DFT results

DFT (PBEsol) predicts that Li2ZnSiSe2S2 in C2 has a formation energy of -0.93 eV per atom.
HSE06 hybrid DFT predicts that tetragonal BaLiIn3 in I-4m2, No. 119 has a formation energy of -0.45 eV per atom.
HSE06 hybrid DFT gives CdGeTeO6 in P312 a formation energy of -1.31 eV per atom.
PET-OMat-S (machine-learned potential) predicts that trigonal MgLu2C2 in P-3m1, No. 164 has a formation energy of -0.07 eV per atom.